Calculations on a missing Si atom complexed with O incorporated on the C sublattice in 3C-SiC (F-43m) (3C polytype, charge -1, spin 1/2, about Cs symmetry, nucleus: C with 3 Si at 1.83 Å, with the most spin) with r2SCAN on HSE06 geometries yield a net spin within the atom's Voronoi cell of 0.641 electrons.